First-principles data

V₃Ta₂Si in P6₃/mmc, (0001) in-plane biaxial strain of +4.5%, no out-of-plane cell relaxation / SevenNet-0 (machine-learned potential) / strain energy 71.83 meV/atom / mean in-plane normal stress in the tension-positive convention 14.96 GPa
L12 Ni3Fe in Pm-3m, +2.4% biaxial strain in the (001) plane / CHGNet 0.3.0 (machine-learned potential) / strain energy 3.208 meV/atom / mean in-plane normal stress in the tension-positive convention 2.010 GPa